Crystal & Symmetry & Functional & Mean free path of electrons at 300 K [nm] \\
\hline
L12 TaRh3 & Pm-3m & phonons alone in PBEsol, at 300 K & 14.0 \\
ScNi2Si2 & I4/mmm & phonons alone in PBEsol, at 300 K & 6.7 \\
Li₂PdGe₂ & I4₁/amd & phonons alone in PBEsol, at 300 K & 8.1 \\
PdAg₂Hg & P4/mmm & phonons alone in PBEsol, at 300 K & 34.3 \\
ThSe & Pm-3m & phonons alone in PBEsol, at 300 K & 32.8 \\
RaPd₂Ge & Pmmn & phonons alone in PBEsol, at 300 K & 9.9 \\
Pd₅TlP & P4/mmm & phonons alone in PBEsol, at 300 K & 28.4 \\
NaSrAu₂P₂ & P3̄m1 & phonons alone in PBEsol, at 300 K & 16.5 \\
K₅Li₅Sb₂ & P3̄m1 & phonons alone in PBEsol, at 300 K & 23.3 \\
Hf₄TeSe & P6̄m2 & phonons alone in PBEsol, at 300 K & 6.9 \\
Y₃MgRu₂ & P4/mmm & phonons alone in PBEsol, at 300 K & 9.3 \\
Pd₃PbBiS₂ & R3̄m & phonons alone in PBEsol, at 300 K & 5.2 \\